intragranular diffusion of Hf in bulk Ir was studied in r²SCAN (remark: this method missed its lab check), where its migration barrier of the pair of substitutional Hf and a vacancy on Ir sites equals 2.68 eV.